Simulation summary

formula & symmetry & case & functional & result & experiment \\
\hline
LuThRu & Pnma & - & r2SCAN & magnetic moment 0.00 μB per atom & - \\
lanthanum nickel borocarbide (LaNi$_{2}$B$_{2}$C) & I4/mmm & (1 1 2) slab, no spin & r2SCAN & work function 3.43 eV & - \\
RbRa$_{2}$Nb$_{3}$O$_{10}$ & Cm & - & HSE06 & magnetic moment 0.00 μB per atom & - \\
BaMn$_{2}$N$_{2}$ & I4/mmm & - & HSE06 & magnetic moment 0.00 μB per atom & - \\
Rb$_{2}$SnTe$_{3}$ & C2/m & - & HSE06 & calculated band gap 1.42 eV & - \\
BaCd(SO$_{4}$)$_{2}$ & P321 & - & HSE06 & formation energy -1.89 eV per atom & - \\
Rb$_{2}$KAlF$_{6}$ & Fm$\bar{3}$m & - & r2SCAN & formation energy -3.46 eV per atom & - \\
defect chalcopyrite CdAl2S4 & I-4 & - & an optimally tuned hybrid (PBE-based) & tuned share of exact exchange at short range 35.1 %; spread of the Wannier function that it's tuned on 2.03 Å² & - \\
Cs$_{3}$Mo$_{2}$Cl$_{9}$ & P6$_{3}$/mmc & - & r²SCAN+U+rVV10 & largest atomic moment 2.04 μB; magnetisation 0.00 T; lead of parallel spins over the best other order -50 meV per magnetic atom & - \\
KCa$_{2}$Tl & Fm$\bar{3}$m & - & r2SCAN & formation energy -0.17 eV per atom & - \\
CsMn2Cl6 & Fd-3m & - & PBE & volume 29.3 Å³ per atom & - \\
Ca2CuO2Cl & R-3m & - & an optimally tuned hybrid (PBE-based) & tuned share of exact exchange at short range 27.5 %; spread of the Wannier function that it's tuned on 1.30 Å² & - \\
A15 Cr$_{3}$Ge & - & - & r2SCAN & density 7.43 g/cm³; cohesive energy 3.56 eV/atom; states at Fermi level 0.61 per eV per atom & density 7.68 g/cm³ (cubic) \\
MnHfTaO$_{6}$ & Fdd2 & - & PBE & magnetic moment 0.00 μB per atom & - \\
V2CrH6 & Immm & - & r2SCAN & volume 6.6 Å³ per atom & - \\
normal spinel Mg2TiO4 & Fd-3m & - & HSE06 & calculated band gap 6.40 eV & - \\